Relaxed structures from a DFT study of Cd on Ga's site at the threading edge (a-type) dislocation in GaN (P63mc)

They can include metastable forms and reference structures, such as a clean host or a free molecule. Learned potentials proposed many of the starting structures, and made any amorphous part.

The defect in the dipole's cell (CdGa339N340, net moment 1 μB), relaxed in r2SCAN:
680
Lattice="27.1075 0 -0.0001 1.6682 27.6389 -0.0003 0 0 10.3674" pbc="T T T"
Ga 27.418 8.493 -0.001
Ga 22.727 11.148 0
Ga 19.66 11.198 -0.001
Ga 25.792 11.216 0
Ga 21.208 13.931 0.001
Ga 24.255 13.931 0
Ga 22.74 16.622 0.003
Ga 25.736 16.795 0.002
Ga 18.491 19.822 0.001
Ga 15.444 19.997 -0.001
Ga 12.347 20.118 -0.001
Ga 19.271 25.246 0.001
Ga 24.192 19.275 0.139
N 21.168 8.386 1.947
N 24.303 8.398 1.947
N 18.044 8.464 1.946
N 27.418 8.504 1.946
N 14.959 8.617 1.943
N 3.355 8.714 1.939
N 11.953 8.833 1.93
N 6.19 9.118 1.895
N 9.139 9.209 1.882
N 19.666 11.215 1.94
N 22.725 11.163 1.94
N 25.781 11.235 1.939
N 1.682 11.435 1.938
N 16.639 11.373 1.94
N 13.65 11.578 1.935
N 4.616 11.749 1.924
N 10.715 11.845 1.918
N 7.653 11.919 1.916
N 21.215 13.954 1.932
N 24.243 13.96 1.932
N 18.218 14.125 1.937
N 27.233 14.158 1.935
N 15.236 14.339 1.938
N 3.091 14.434 1.933
N 12.256 14.548 1.932
N 6.123 14.616 1.93
N 9.204 14.651 1.93
N 22.739 16.671 1.919
N 19.776 16.848 1.928
N 25.7 16.866 1.932
N 1.556 17.141 1.937
N 16.812 17.098 1.94
N 4.585 17.331 1.936
N 13.809 17.282 1.939
N 7.665 17.412 1.937
N 10.754 17.393 1.938
N 21.357 19.521 1.896
N 24.14 19.607 1.944
N 18.459 19.84 1.94
N 27.051 19.84 1.936
N 2.978 20.033 1.937
N 15.43 20.011 1.941
N 6.085 20.143 1.942
N 12.343 20.125 1.943
N 9.218 20.172 1.943
N 20.571 22.454 1.941
N 28.198 22.644 1.948
N 17.296 22.664 1.947
N 4.358 22.808 1.95
N 22.769 0.149 1.965
N 19.414 0.167 1.97
N 16.023 0.333 1.963
N 26.178 0.292 1.964
N 2.483 0.481 1.962
N 12.63 0.529 1.963
N 5.886 0.662 1.967
N 9.248 0.686 1.968
N 17.797 2.941 1.961
N 21.113 2.876 1.96
N 24.432 2.904 1.961
N 0.696 3.036 1.962
N 14.437 3.096 1.96
N 4.113 3.23 1.966
N 11.03 3.296 1.965
N 7.575 3.45 1.979
N 19.511 5.637 1.955
N 22.762 5.613 1.955
N 16.246 5.737 1.956
N 26.034 5.669 1.957
N 2.251 5.816 1.962
N 12.931 5.908 1.959
N 5.665 6.081 1.973
N 9.515 6.187 1.968
N 24.998 22.486 1.97
N 14.065 22.809 1.951
N 7.605 22.892 1.951
N 10.837 22.891 1.952
N 22.736 25.001 1.988
N 19.266 25.209 1.968
N 26.223 25.176 1.966
N 2.54 25.384 1.957
N 15.876 25.414 1.959
N 5.907 25.548 1.958
N 9.229 25.615 1.96
N 12.538 25.566 1.959
Ga 19.444 2.023 2.591
Ga 22.774 2.005 2.589
Ga 26.144 2.131 2.59
Ga 16.082 2.174 2.59
Ga 2.441 2.316 2.594
Ga 12.692 2.37 2.592
Ga 5.874 2.515 2.597
Ga 9.278 2.545 2.596
Ga 21.13 4.72 2.589
Ga 24.409 4.747 2.59
Ga 17.855 4.785 2.589
Ga 0.621 4.869 2.592
Ga 14.544 4.933 2.588
Ga 4.008 5.06 2.598
Ga 11.155 5.135 2.592
Ga 7.549 5.307 2.634
Ga 19.582 7.478 2.591
Ga 22.739 7.452 2.592
Ga 25.897 7.506 2.592
Ga 1.916 7.638 2.594
Ga 16.446 7.575 2.59
Ga 13.359 7.727 2.59
Ga 4.953 7.847 2.596
Ga 10.369 7.936 2.588
Ga 21.182 10.22 2.592
Ga 24.275 10.23 2.592
Ga 18.105 10.301 2.591
Ga 27.347 10.339 2.592
Ga 15.074 10.459 2.589
Ga 3.254 10.552 2.589
Ga 12.086 10.668 2.584
Ga 6.176 10.917 2.588
Ga 9.169 10.987 2.584
Ga 19.671 13.04 2.59
Ga 22.731 12.984 2.591
Ga 25.792 13.06 2.59
Ga 16.663 13.211 2.588
Ga 1.69 13.272 2.588
Ga 13.679 13.419 2.586
Ga 4.654 13.563 2.589
Ga 7.671 13.716 2.588
Ga 10.705 13.651 2.587
Ga 21.213 15.762 2.589
Ga 24.272 15.768 2.588
Ga 18.222 15.953 2.588
Ga 27.262 15.989 2.586
Ga 15.251 16.18 2.588
Ga 3.122 16.261 2.589
Ga 6.144 16.433 2.589
Ga 12.251 16.372 2.589
Ga 9.205 16.467 2.589
Ga 22.789 18.463 2.579
Ga 19.815 18.654 2.588
Ga 25.665 18.709 2.585
Ga 16.882 18.939 2.59
Ga 1.515 18.976 2.588
Ga 13.852 19.114 2.589
Ga 4.558 19.16 2.587
Ga 7.657 19.238 2.588
Ga 10.767 19.221 2.588
Ga 26.634 21.636 2.559
Ga 18.808 21.652 2.589
Ga 15.628 21.837 2.584
Ga 2.769 21.856 2.572
Ga 6.002 21.972 2.584
Ga 9.219 22.004 2.586
Ga 12.426 21.956 2.586
Ga 24.543 24.237 2.612
Ga 20.927 24.274 2.597
Ga 17.507 24.488 2.588
Ga 27.995 24.461 2.574
Ga 4.262 24.637 2.583
Ga 14.167 24.643 2.587
Ga 7.581 24.727 2.587
Ga 10.87 24.727 2.587
Ga 22.758 26.894 2.591
Ga 26.173 27.024 2.578
Ga 19.347 27.054 2.591
Ga 2.485 27.214 2.588
Ga 15.949 27.25 2.59
Ga 5.885 27.388 2.589
Ga 12.575 27.41 2.589
Ga 9.238 27.46 2.59
Ga 7.691 8.419 2.715
Ga 21.739 21.17 2.715
N 21.131 4.735 4.548
N 17.859 4.8 4.547
N 24.409 4.768 4.548
N 0.619 4.897 4.549
N 14.553 4.951 4.548
N 19.585 7.477 4.538
N 22.739 7.455 4.539
N 25.892 7.509 4.537
N 1.903 7.634 4.533
N 16.458 7.569 4.535
N 13.384 7.712 4.528
N 4.928 7.826 4.525
N 10.412 7.906 4.514
N 7.703 8.13 4.513
N 21.18 10.211 4.534
N 24.278 10.222 4.534
N 18.101 10.286 4.533
N 27.355 10.325 4.532
N 15.071 10.439 4.531
N 3.268 10.533 4.528
N 12.082 10.648 4.523
N 6.196 10.871 4.507
N 9.161 10.948 4.499
N 19.661 13.022 4.528
N 22.732 12.97 4.528
N 25.807 13.041 4.527
N 1.712 13.249 4.527
N 16.652 13.19 4.53
N 13.666 13.396 4.528
N 4.674 13.538 4.521
N 10.694 13.628 4.518
N 7.676 13.694 4.515
N 21.199 15.736 4.518
N 24.282 15.741 4.518
N 18.215 15.935 4.527
N 27.284 15.962 4.523
N 3.136 16.242 4.527
N 15.243 16.158 4.531
N 6.152 16.417 4.526
N 12.242 16.353 4.529
N 9.203 16.452 4.526
N 22.756 18.401 4.49
N 19.836 18.649 4.516
N 25.689 18.652 4.511
N 16.892 18.92 4.534
N 1.51 18.963 4.529
N 4.559 19.148 4.532
N 13.854 19.101 4.535
N 7.658 19.231 4.534
N 10.767 19.211 4.535
N 21.982 21.254 4.549
N 26.618 21.643 4.54
N 15.642 21.837 4.545
N 2.767 21.858 4.537
N 6.001 21.977 4.542
N 9.22 22.007 4.543
N 12.431 21.958 4.544
N 28 24.497 4.546
N 4.265 24.66 4.548
N 7.584 24.744 4.549
N 10.872 24.741 4.55
N 26.18 27.079 4.546
N 19.444 2.045 4.555
N 22.777 2.033 4.555
N 16.083 2.2 4.553
N 26.148 2.171 4.551
N 2.444 2.353 4.556
N 12.693 2.398 4.556
N 5.878 2.541 4.566
N 9.277 2.566 4.565
N 4.007 5.091 4.559
N 11.162 5.158 4.556
N 7.564 5.32 4.59
N 18.858 21.651 4.551
N 20.93 24.288 4.566
N 24.544 24.275 4.579
N 17.514 24.502 4.554
N 14.171 24.658 4.551
N 22.761 26.916 4.565
N 19.347 27.081 4.557
N 2.49 27.255 4.552
N 15.95 27.277 4.554
N 5.89 27.417 4.555
N 12.576 27.433 4.556
N 9.24 27.482 4.556
Ga 19.417 0.194 5.182
Ga 22.776 0.183 5.186
Ga 26.188 0.339 5.184
Ga 16.023 0.364 5.183
Ga 2.488 0.517 5.183
Ga 12.63 0.559 5.182
Ga 5.888 0.684 5.182
Ga 9.249 0.706 5.182
Ga 21.115 2.896 5.181
Ga 24.435 2.931 5.181
Ga 17.798 2.963 5.179
Ga 0.699 3.07 5.181
Ga 14.438 3.123 5.179
Ga 4.114 3.264 5.182
Ga 11.031 3.329 5.178
Ga 7.576 3.46 5.181
Ga 19.513 5.645 5.178
Ga 22.762 5.623 5.179
Ga 16.251 5.744 5.175
Ga 26.032 5.683 5.178
Ga 2.246 5.831 5.175
Ga 12.938 5.916 5.168
Ga 5.668 6.102 5.171
Ga 9.506 6.223 5.163
Ga 21.168 8.38 5.181
Ga 24.302 8.392 5.182
Ga 18.046 8.453 5.18
Ga 27.417 8.494 5.182
Ga 14.966 8.599 5.179
Ga 3.352 8.696 5.182
Ga 11.966 8.809 5.175
Ga 6.231 9.063 5.164
Ga 9.121 9.155 5.154
Ga 22.727 11.149 5.184
Ga 19.659 11.197 5.183
Ga 25.791 11.219 5.183
Ga 1.696 11.415 5.181
Ga 16.632 11.352 5.18
Ga 13.643 11.554 5.177
Ga 4.641 11.722 5.176
Ga 10.7 11.817 5.173
Ga 7.659 11.895 5.173
Ga 21.207 13.93 5.184
Ga 24.254 13.936 5.184
Ga 18.205 14.103 5.181
Ga 27.255 14.133 5.181
Ga 15.222 14.313 5.179
Ga 3.114 14.414 5.18
Ga 12.241 14.525 5.179
Ga 6.135 14.6 5.178
Ga 9.201 14.635 5.178
Ga 22.735 16.624 5.183
Ga 19.771 16.834 5.182
Ga 25.723 16.816 5.187
Ga 1.571 17.128 5.182
Ga 16.804 17.074 5.181
Ga 4.594 17.318 5.182
Ga 13.799 17.262 5.182
Ga 7.667 17.402 5.181
Ga 10.748 17.38 5.181
Ga 21.394 19.539 5.177
Ga 18.478 19.82 5.181
Ga 27.033 19.832 5.194
Ga 2.97 20.028 5.185
Ga 15.437 19.997 5.183
Ga 6.081 20.141 5.182
Ga 12.343 20.118 5.183
Ga 9.216 20.17 5.182
Ga 20.624 22.449 5.18
Ga 17.314 22.667 5.179
Ga 28.211 22.668 5.188
Ga 4.353 22.822 5.181
Ga 14.07 22.817 5.181
Ga 7.602 22.902 5.181
Ga 10.838 22.899 5.181
Ga 22.733 25.043 5.201
Ga 19.269 25.241 5.186
Ga 26.268 25.264 5.198
Ga 2.547 25.42 5.184
Ga 15.878 25.44 5.182
Ga 5.909 25.572 5.181
Ga 9.229 25.633 5.181
Ga 12.538 25.586 5.181
Ga 24.146 19.314 5.327
Ga 25.111 22.595 5.335
N 19.414 0.169 7.15
N 16.023 0.333 7.147
N 26.187 0.309 7.146
N 2.487 0.484 7.146
N 12.631 0.528 7.147
N 17.797 2.942 7.144
N 21.112 2.878 7.144
N 24.433 2.907 7.145
N 0.7 3.042 7.145
N 14.437 3.096 7.144
N 4.114 3.232 7.15
N 11.03 3.296 7.149
N 19.51 5.638 7.139
N 22.762 5.614 7.139
N 16.245 5.737 7.14
N 26.035 5.671 7.141
N 2.253 5.818 7.145
N 12.931 5.908 7.142
N 21.167 8.386 7.131
N 24.303 8.398 7.13
N 18.044 8.464 7.13
N 27.419 8.505 7.129
N 14.959 8.618 7.127
N 3.356 8.715 7.122
N 11.953 8.833 7.113
N 6.191 9.119 7.079
N 9.139 9.209 7.065
N 19.665 11.213 7.124
N 22.725 11.162 7.123
N 25.782 11.234 7.123
N 1.682 11.436 7.121
N 16.639 11.373 7.124
N 13.65 11.578 7.119
N 4.616 11.75 7.107
N 10.715 11.845 7.102
N 7.653 11.92 7.1
N 21.212 13.949 7.116
N 24.243 13.956 7.115
N 18.218 14.125 7.121
N 27.234 14.158 7.118
N 15.236 14.339 7.122
N 3.091 14.435 7.116
N 12.256 14.548 7.116
N 6.123 14.617 7.114
N 9.204 14.651 7.113
N 22.735 16.653 7.1
N 19.777 16.85 7.115
N 25.7 16.863 7.114
N 1.555 17.143 7.119
N 16.812 17.099 7.124
N 4.585 17.331 7.12
N 13.809 17.282 7.123
N 7.665 17.412 7.121
N 10.754 17.393 7.122
N 21.361 19.519 7.097
N 24.121 19.588 7.136
N 18.461 19.839 7.122
N 27.044 19.844 7.11
N 2.976 20.036 7.123
N 15.431 20.011 7.126
N 6.085 20.143 7.125
N 12.343 20.125 7.127
N 9.218 20.172 7.127
N 20.595 22.445 7.143
N 28.211 22.649 7.13
N 17.307 22.66 7.136
N 4.36 22.808 7.134
N 14.068 22.808 7.136
N 7.606 22.892 7.135
N 10.839 22.891 7.136
N 26.262 25.229 7.146
N 2.548 25.39 7.143
N 15.877 25.413 7.144
N 5.91 25.549 7.142
N 9.23 25.615 7.143
N 12.539 25.566 7.143
N 22.772 0.154 7.153
N 5.888 0.662 7.151
N 9.248 0.686 7.151
N 7.575 3.45 7.162
N 5.666 6.082 7.157
N 9.516 6.187 7.152
N 24.981 22.496 7.167
N 22.725 25.011 7.159
N 19.267 25.207 7.151
Ga 19.443 2.025 7.774
Ga 22.774 2.009 7.775
Ga 26.149 2.141 7.777
Ga 16.083 2.174 7.774
Ga 2.442 2.318 7.778
Ga 12.692 2.369 7.776
Ga 5.874 2.515 7.781
Ga 9.278 2.545 7.779
Ga 21.13 4.721 7.774
Ga 24.409 4.749 7.774
Ga 17.854 4.786 7.772
Ga 0.623 4.873 7.776
Ga 14.544 4.933 7.772
Ga 4.008 5.061 7.782
Ga 11.155 5.135 7.776
Ga 7.55 5.308 7.818
Ga 19.582 7.478 7.775
Ga 22.739 7.453 7.775
Ga 25.897 7.507 7.776
Ga 1.917 7.64 7.778
Ga 16.446 7.575 7.774
Ga 13.359 7.727 7.773
Ga 4.954 7.848 7.78
Ga 10.369 7.936 7.772
Ga 21.181 10.219 7.776
Ga 24.275 10.23 7.776
Ga 18.105 10.3 7.775
Ga 27.347 10.339 7.776
Ga 15.074 10.459 7.773
Ga 3.255 10.553 7.773
Ga 12.086 10.668 7.768
Ga 6.176 10.918 7.772
Ga 9.169 10.987 7.767
Ga 19.67 13.038 7.775
Ga 22.731 12.982 7.774
Ga 25.793 13.058 7.773
Ga 16.663 13.212 7.772
Ga 1.69 13.272 7.771
Ga 13.679 13.419 7.77
Ga 4.654 13.564 7.772
Ga 7.671 13.716 7.772
Ga 10.705 13.651 7.771
Ga 21.209 15.755 7.772
Ga 24.274 15.763 7.77
Ga 18.222 15.955 7.772
Ga 27.262 15.989 7.767
Ga 15.252 16.18 7.771
Ga 3.121 16.262 7.772
Ga 6.144 16.434 7.773
Ga 12.251 16.372 7.772
Ga 9.205 16.467 7.772
Ga 22.785 18.437 7.761
Ga 19.818 18.66 7.776
Ga 25.66 18.71 7.764
Ga 16.885 18.94 7.773
Ga 1.508 18.98 7.773
Ga 13.853 19.115 7.772
Ga 4.556 19.161 7.772
Ga 7.657 19.239 7.772
Ga 10.768 19.221 7.772
Ga 21.857 21.184 7.841
Ga 18.834 21.647 7.77
Ga 26.62 21.643 7.778
Ga 15.635 21.837 7.768
Ga 2.769 21.859 7.772
Ga 6.003 21.972 7.769
Ga 9.22 22.004 7.77
Ga 12.428 21.956 7.77
Ga 20.934 24.276 7.781
Ga 24.565 24.259 7.786
Ga 17.51 24.486 7.772
Ga 27.998 24.466 7.771
Ga 4.264 24.638 7.77
Ga 14.168 24.642 7.771
Ga 7.582 24.727 7.771
Ga 10.871 24.727 7.771
Ga 22.757 26.897 7.778
Ga 26.186 27.044 7.786
Ga 19.348 27.053 7.773
Ga 2.487 27.219 7.775
Ga 15.95 27.249 7.773
Ga 5.886 27.389 7.774
Ga 12.576 27.41 7.773
Ga 9.238 27.46 7.774
Ga 7.692 8.419 7.899
N 22.777 2.037 9.739
N 19.436 2.059 9.738
N 16.081 2.203 9.736
N 26.148 2.166 9.739
N 2.443 2.35 9.741
N 12.692 2.398 9.74
N 5.877 2.54 9.749
N 9.277 2.565 9.749
N 21.131 4.737 9.732
N 17.856 4.804 9.731
N 24.409 4.768 9.732
N 0.618 4.894 9.734
N 14.552 4.952 9.731
N 4.006 5.09 9.743
N 11.161 5.159 9.74
N 19.585 7.478 9.722
N 22.739 7.455 9.723
N 25.892 7.508 9.721
N 1.903 7.632 9.717
N 16.457 7.571 9.719
N 13.385 7.713 9.712
N 4.929 7.824 9.708
N 10.412 7.907 9.698
N 7.705 8.129 9.697
N 21.18 10.211 9.718
N 24.278 10.221 9.717
N 18.101 10.288 9.717
N 27.356 10.323 9.716
N 15.072 10.441 9.714
N 3.269 10.53 9.712
N 12.083 10.649 9.707
N 6.198 10.869 9.691
N 9.161 10.948 9.682
N 19.662 13.023 9.712
N 22.732 12.969 9.712
N 25.808 13.038 9.711
N 1.716 13.243 9.711
N 16.654 13.194 9.714
N 13.668 13.397 9.712
N 4.678 13.534 9.704
N 10.695 13.629 9.702
N 7.678 13.693 9.699
N 21.203 15.738 9.702
N 24.283 15.735 9.702
N 18.223 15.943 9.711
N 27.295 15.947 9.705
N 3.146 16.232 9.71
N 15.246 16.159 9.715
N 6.155 16.416 9.71
N 12.245 16.354 9.712
N 9.205 16.452 9.71
N 22.774 18.399 9.677
N 25.722 18.616 9.69
N 19.865 18.67 9.705
N 1.535 18.934 9.711
N 16.904 18.922 9.719
N 4.565 19.147 9.716
N 13.859 19.101 9.719
N 7.661 19.231 9.718
N 10.77 19.212 9.719
N 22.094 21.304 9.718
N 26.671 21.564 9.702
N 18.891 21.65 9.733
N 15.653 21.836 9.729
N 2.764 21.86 9.731
N 6.001 21.978 9.727
N 9.222 22.008 9.727
N 12.435 21.958 9.727
N 24.477 24.402 9.71
N 17.518 24.502 9.738
N 27.976 24.487 9.737
N 4.259 24.66 9.734
N 7.583 24.744 9.733
N 10.873 24.741 9.733
N 14.172 24.657 9.735
N 22.736 26.961 9.749
N 19.343 27.087 9.74
N 26.18 27.065 9.75
N 2.486 27.248 9.738
N 15.949 27.276 9.738
N 5.889 27.416 9.739
N 12.576 27.432 9.739
N 9.24 27.482 9.74
N 7.563 5.319 9.774
N 20.934 24.304 9.752
Cd 24.453 22.193 10.184
Ga 9.505 6.224 10.346
Ga 6.231 9.061 10.348
Ga 9.122 9.155 10.338
Ga 21.435 19.562 10.349
Ga 20.647 22.464 10.349
Ga 19.408 0.211 10.366
Ga 22.775 0.183 10.361
Ga 26.177 0.324 10.366
Ga 16.021 0.366 10.366
Ga 2.483 0.511 10.366
Ga 12.629 0.558 10.366
Ga 5.887 0.683 10.366
Ga 9.249 0.706 10.366
Ga 21.114 2.897 10.363
Ga 24.436 2.93 10.364
Ga 17.794 2.969 10.363
Ga 0.697 3.066 10.365
Ga 14.437 3.124 10.362
Ga 4.113 3.262 10.365
Ga 11.03 3.329 10.362
Ga 7.576 3.459 10.365
Ga 19.512 5.646 10.362
Ga 22.762 5.623 10.363
Ga 16.25 5.747 10.358
Ga 26.032 5.682 10.362
Ga 2.246 5.829 10.359
Ga 12.937 5.917 10.351
Ga 5.667 6.101 10.354
Ga 21.168 8.381 10.365
Ga 24.302 8.392 10.366
Ga 18.046 8.454 10.364
Ga 14.966 8.601 10.363
Ga 3.353 8.694 10.366
Ga 11.966 8.81 10.359
Ga 1.698 11.411 10.364
Ga 16.633 11.354 10.364
Ga 13.644 11.555 10.361
Ga 4.643 11.719 10.359
Ga 10.701 11.818 10.357
Ga 7.66 11.894 10.356
Ga 18.208 14.108 10.364
Ga 27.26 14.124 10.365
Ga 15.224 14.315 10.363
Ga 3.118 14.408 10.363
Ga 12.242 14.526 10.363
Ga 6.136 14.599 10.362
Ga 9.202 14.635 10.361
Ga 19.781 16.844 10.363
Ga 1.581 17.115 10.365
Ga 16.808 17.076 10.365
Ga 4.597 17.318 10.364
Ga 13.802 17.262 10.366
Ga 7.669 17.402 10.364
Ga 10.75 17.38 10.365
Ga 27.061 19.82 10.362
Ga 2.973 20.028 10.362
Ga 6.084 20.141 10.365
Ga 9.219 20.17 10.365
Ga 28.142 22.641 10.351
Ga 17.329 22.666 10.358
Ga 4.345 22.82 10.362
Ga 14.075 22.816 10.363
Ga 7.602 22.902 10.364
Ga 10.84 22.899 10.364
Ga 22.752 25.085 10.366
Ga 26.183 25.189 10.357
Ga 2.525 25.406 10.362
Ga 15.879 25.439 10.366
Ga 5.904 25.57 10.364
Ga 9.229 25.633 10.365
Ga 12.539 25.585 10.365
